chalcopyrite-type zinc tin antimonide
functional: r2SCAN+D3
computed minimum direct energy gap: 0.27 eV
measured: band gap = 0.4 eV (chalcopyrite, 298 K)